H4SnP2F2 (C2/m)
functional: rVV10
V/N: 15 Å³/atom

WZrC2 (P-6, #174)
functional: PET-OMat-S (machine-learned potential)
lowest zone-center optical phonon frequency (negative if imaginary): 117.5 cm-1

SrAg6F8 (R-3, #148), uniaxial strain ∥ [1-100]: -1.5%
functional: DFT-PBEsol
remark: doubtful
static εr: 12

TaRhSn (F-43m, #216)
functional: N12
V/N: 19 Å³/atom

Hf2TaNbGe2 (Immm, #71)
functional: PET-OMAD-S (machine-learned potential)
lowest zone-center optical phonon frequency (negative if imaginary): 83.02 cm-1

AuCdAlTe3 (Cm)
functional: DFT-HSE06
theoretical band gap: 0.7 eV

MgTi2Sn (P4/mmm)
functional: DFT-PBEsol
bulk elastic modulus: 98 GPa

magnesium gallium selenide (I-42m, #121)
functional: DFT-PBEsol
lowest zone-center optical phonon frequency (negative if imaginary): 76.94 cm-1

TaNb3C2P2 (P3m1, #156)
functional: DFT-PBEsol
density of electronic states g(E) within roughly 0.2 eV on either side of the Fermi level: 0.331 states/eV per atom
Voigt–Reuss–Hill shear modulus: 153.4 GPa
E_VRH: 381.0 GPa
second-order elastic constant C11: 399.1 GPa
second-order elastic constant C12: 125.4 GPa
second-order elastic constant C13: 187.8 GPa

Au3Cu (Pm-3m), +2.4% shear strain between [110] and [001]
functional: DFT-PBEsol
E(ε) − E(0): 0.440 meV per atom
shear stress τ: 0.799 GPa

NbTa2Mo (Fm-3m, #225), using the NbW2Mo cell parameters
functional: HSE12s+SOC
density of electronic states g(E) within roughly 0.2 eV on either side of the Fermi level: 0.934 states/eV per atom
avg. Fermi velocity vF: 6.620 10⁵ m/s

InB4PAs4 (I-4, #82)
functional: optB86b-vdW
electron effective mass: 0.34 mₑ

Ba2MnO3 (Immm, #71), using the Sr2MnO3 cell parameters
functional: DFT-HSE06
remark: without LO-TO splitting
highest Γ-point phonon frequency: 543 cm-1

SnSiC (P-3m1, #164), uniaxial strain ∥ [1-100]: +3%
functional: DFT-r2SCAN
strain averaged over the two transverse directions: -0.461 %

Au3GeS4 (I-42m, #121)
functional: DFT-r2SCAN
crystal density: 7.525 g/cm³
mean nearest-neighbour distance: 2.343 angstrom
lattice parameter a: 5.608 angstrom
c lattice constant: 11.11 angstrom
⟨d⟩ from the Au site to its 4 NNs: 2.478 angstrom

PbSnSe2 (P4/mmm, #123), +1.6% (001) biaxial strain
functional: DFT-r2SCAN
remark: without LO-TO splitting
highest Γ-point phonon frequency: 91 cm-1